DFT results

monoclinic Li₄HfS₄ in C2/m, no. 12; r2SCAN shifted to the HSE06 gap; refractive index at 589 nm at 15° to the c axis 2.29; 589 nm refractive index along an indicatrix axis inclined at 51° to a 2.35; refractive index n_b at 589 nm 2.50
Na3Co(CO3)2Cl in Fd-3; r2SCAN+U; second-order elastic constant C11 88.8 GPa; second-order elastic constant C12 38.2 GPa; second-order elastic constant C44 35.1 GPa